First-principles data

IrCaBa₂O₆ (100) surface in No. 225, outermost layer CaIrO₄, subsurface O, from the bulk band edges by HSE06 => electron affinity 3.93 eV
C₁₂H₁₆CuN₄O₄ (011) surface in No. 14, outermost layer H, subsurface 4 H (out of CH₄), C (out of CH₄) and C₂H, from the bulk band edges by HSE06 => ionization energy 5.45 eV
LaMg2NbN4 in Pmn21, Al on Mg's site, in the growth that favours it most by r2SCAN with HSE06 band edges (remark: further charges may be stable) => formation energy E_f of the defect with charge +1 for a Fermi level at the top of the valence band -1.53 eV
Cu(BF4)2 in C2/m, (100) surface, ending in F over B, F and 2 F, from the bulk band edges by HSE06 => ionization energy 11.82 eV